Q: What does HSE06 give for Pt2TeSe [P-6m2] (remark: doubtful: it includes the strain energy of another functional's geometry)?
A: The ΔH_mix relative to PtTe (P63/mmc) and PtSe (P63/mmc) is -0.852 meV per atom.